Computed values

Calculations on Hf on Al's site next to N on O's site in alpha-Al2O3 [R-3c] (in its lowest form at each charge) with DD-r2SCAN (remark: not checked against measurements) yield a transition level ε(+/0) measured from the VBM of 3.32 eV, a shift per unit pressure of the (+1/0) defect level measured from the valence band edge, ET − EV of 0 meV/GPa and a d[EC − ε(+1/0)]/dP of 50 meV/GPa. Calculations on interstitial Ni in amorphous SiBCN containing 8% H (mean over cells' lowest sites) with DD-PBE0 on r2SCAN geometries (remark: not checked against measurements; the glass is a bond-switching model; the guest binds to a flaw of the glass in some cells) yield a transition level ε(0/-) measured from the VBM of 2.95 eV. Calculations on B on Si's site next to interstitial C in 4H-SiC [P63mc] (in its lowest form at each charge) with hybrid DFT (HSE06) (remark: its two charges lie on unlike sites or axes; not checked against measurements) yield a transition level ε(0/-) measured from the VBM of 2.68 eV, a shift per unit pressure of the (0/-1) defect level measured from the valence band edge, ET − EV of -5 meV/GPa and a d[EC − ε(0/-1)]/dP of 7 meV/GPa. With hybrid DFT (HSE06), we obtain for N_O in monoclinic zirconia [P2₁/c] (on the O site with 3 Zr neighbours at a mean 2.09 Å, net spin 0 μB at charge +5 and 1 μB at charge +4) (remark: it has rearranged away from the named sites) a transition level ε(5+/4+) measured from the VBM of 0.88 eV and a transition level ε(5+/4+) measured down from the CBM of 4.41 eV. With HISS, we obtain for the V_O–V_Zr pair in HZO [Pc] (on the O site with 1 Hf + 2 Zr neighbours at a mean 2.11 Å, net spin 0 μB at charge 0 and 1 μB at charge -1) (remark: one charge is never the lowest (negative U); this method missed its lab check) a transition level ε(0/-) measured from the VBM of 2.21 eV and a transition level ε(0/-) measured down from the CBM of 4.29 eV. With DFT (r2SCAN), we obtain for amorphous HfAl₂O₅ with one added Ni atom (mean over cells' lowest sites) (remark: not checked against measurements; a learned potential made the glass) a transition level ε(3+/2+) measured from the VBM of 0.37 eV, a transition level ε(2+/+) measured from the VBM of 2.55 eV, a transition level ε(+/0) measured from the VBM of 3.15 eV and a transition level ε(0/-) measured from the VBM of 3.81 eV. Calculations on P on Si's site next to P on Si's site in β-Si3N4 [P63/m] (net spin 0 μB at charge 0 and 1 μB at charge -1) with DFT (r2SCAN) (remark: it has rearranged away from the named sites; one charge is never the lowest (negative U); this method missed its lab check) yield a transition level ε(0/-) measured from the VBM of 4.12 eV and a transition level ε(0/-) measured down from the CBM of 0.87 eV. With r2SCAN with HSE06 band edges, we obtain for Ca_Si in zircon-type ZrSiO₄ (remark: an unsure finite-size correction; the carriers may be the host's own; a charge may not be stable; the host's gap may be too narrow; the carriers probably lie mostly on the host's atoms) a transition level ε(4+/3+) measured from the VBM of 0.34 eV and a transition level ε(4+/3+) measured down from the CBM of 6.11 eV. With r2SCAN with HSE06 band edges, we obtain for Re_Al in magnesium aluminate spinel (remark: spin-orbit coupling matters here, and is left out; less sure for a partly filled d or f shell; the host's gap may be too narrow) a transition level ε(2+/+) measured from the VBM of 1.74 eV, a transition level ε(2+/+) measured down from the CBM of 5.44 eV, a transition level ε(+/0) measured from the VBM of 4.64 eV, a transition level ε(+/0) measured down from the CBM of 2.55 eV, a transition level ε(0/-) measured from the VBM of 5.76 eV and a transition level ε(0/-) measured down from the CBM of 1.42 eV. With DD-r2SCAN, we obtain for the Sr_Hf–W_Hf pair in monoclinic hafnium oxide [P2₁/c] (in its lowest form at each charge) (remark: not checked against measurements) a transition level ε(0/-) measured from the VBM of 3.69 eV, a shift per unit pressure of the (0/-1) defect level measured from the valence band edge, ET − EV of 7 meV/GPa and a d[EC − ε(0/-1)]/dP of 1 meV/GPa. Calculations on Pb_Zn in zinc-blende ZnSe [F4̄3m] with DD-RSH-CAM (remark: spin-orbit coupling matters here, and is left out) yield a transition level ε(2+/+) measured from the VBM of 0.85 eV, a transition level ε(2+/+) measured down from the CBM of 2.23 eV, a transition level ε(+/0) measured from the VBM of 1.34 eV and a transition level ε(+/0) measured down from the CBM of 1.74 eV. Calculations on In on C's site in C [Fd-3m] (net spin 2 μB at charge +1 and 1 μB at charge 0) with hybrid DFT (HSE06) yield a transition level ε(+/0) measured from the VBM of 0.71 eV and a transition level ε(+/0) measured down from the CBM of 4.58 eV. Calculations on B on Mo's site in alpha-MoO3 [Pnma] with G₀W₀@r2SCAN + r2SCAN+rVV10 relaxation energies (remark: the host's gap is unsure; the carriers probably lie mostly on the host's atoms; not converged with the cell's size; not checked against measurements) yield a transition level ε(0/-) measured from the VBM of 2.44 eV. Calculations on amorphous Y₂O₃ with one added Ni atom (mean over cells' lowest sites) with PBEsol on r2SCAN geometries (remark: not checked against measurements; a learned potential made the glass) yield a transition level ε(+/0) measured from the VBM of 1.93 eV. With DD-r2SCAN, we obtain for the Se_P–V_In pair in zinc-blende indium phosphide [F4̄3m] (in its lowest form at each charge) a transition level ε(-/2-) measured from the VBM of 0.74 eV, a shift per unit pressure of the (-1/-2) defect level measured from the valence band edge, ET − EV of -27 meV/GPa and a d[EC − ε(-1/-2)]/dP of 115 meV/GPa. With G₀W₀@r2SCAN + r2SCAN relaxation energies, we obtain for Au on Ta's site in ferroelectric LiTaO3 [R3c] (remark: spin-orbit coupling matters here, and is left out; less sure for a partly filled d or f shell; a charge may not be stable; the host's gap is unsure; not converged with the cell's size; not checked against measurements) a transition level ε(+/0) measured from the VBM of 0.74 eV, a transition level ε(-/2-) measured from the VBM of 2.74 eV, a transition level ε(2-/3-) measured from the VBM of 3.58 eV and a transition level ε(3-/4-) measured from the VBM of 3.55 eV. With hybrid DFT (HSE06), we obtain for Cd_Al in zinc-blende aluminum phosphide (remark: may be too deep; a less sure level; not checked against measurements) a transition level ε(0/-) measured from the VBM of 0.58 eV and a transition level ε(0/-) measured down from the CBM of 1.70 eV. With hybrid DFT (HSE06), we obtain for Mg on Si's site next to Mg on Si's site in alpha-quartz SiO2 [P3221] (in its lowest form at each charge) (remark: not checked against measurements) a transition level ε(0/-) measured from the VBM of 2.94 eV. Calculations on substrate-free 1L 2H-MoSe₂ with one Ge adatom with dielectric-dependent range-separated hybrid r2SCAN (remark: such values missed their lab check) yield a transition level ε(2+/+) measured from the VBM of 0.43 eV, a transition level ε(2+/+) measured down from the CBM of 2.00 eV, a defect level ε(+2/+1) with respect to the vacuum level of -5.55 eV, a transition level ε(+/0) measured from the VBM of 1.04 eV, a transition level ε(+/0) measured down from the CBM of 1.40 eV and a defect level ε(+1/0) with respect to the vacuum level of -4.95 eV. With DD-RSH-CAM, we obtain for Au on Ge's site in alpha-GeSe [Pnma] (remark: spin-orbit coupling matters here, and is left out; may be too deep; less sure for a partly filled d or f shell; this method missed its lab check) a transition level ε(0/-) measured from the VBM of 0.15 eV and a transition level ε(0/-) measured down from the CBM of 1.16 eV. With r2SCAN with HSE06 band edges, we obtain for interstitial Ni in HfSiO4 [I41/amd] (remark: a lower state may be missing; less sure for a partly filled d or f shell; the host's gap may be too narrow) a transition level ε(2+/+) measured from the VBM of 3.36 eV, a transition level ε(2+/+) measured down from the CBM of 3.89 eV, a transition level ε(+/0) measured from the VBM of 4.54 eV, a transition level ε(+/0) measured down from the CBM of 2.71 eV, a transition level ε(0/2-) measured from the VBM of 5.88 eV and a transition level ε(0/2-) measured down from the CBM of 1.36 eV. With DD-RSH-CAM, we obtain for Pdᵢ in α-quartz germanium dioxide (remark: a lower state may be missing; less sure for a partly filled d or f shell; the carriers may be the host's own; a charge may not be stable; the host's gap may be too wide; this method missed its lab check) a transition level ε(4+/3+) measured from the VBM of 0.53 eV and a transition level ε(4+/3+) measured down from the CBM of 7.85 eV. With DFT (r2SCAN), we obtain for Cu on Si's site in Si2N2O [Cmc21] (net spin 4 μB at charge +1 and 3 μB at charge 0) (remark: one charge would lose its carrier to a band; this method missed its lab check) a transition level ε(+/0) measured from the VBM of -0.12 eV and a transition level ε(+/0) measured down from the CBM of 5.75 eV. With DD-RSH-CAM, we obtain for Clᵢ in InAlP₂ (indium aluminum phosphide) [P4̄m2] (remark: a lower state may be missing; a charge may not be stable; this method missed its lab check) a transition level ε(+/0) measured from the VBM of 1.34 eV, a transition level ε(+/0) measured down from the CBM of 1.04 eV, a transition level ε(0/-) measured from the VBM of 1.43 eV and a transition level ε(0/-) measured down from the CBM of 0.94 eV.